In$_{2}$GaSb$_{3}$ in Imm2, No. 44; PET-OMAD-S (machine-learned potential); bulk modulus 45 GPa
Ni2Si3 in P63/mmc; HSE06; energy of formation -0.41 eV per atom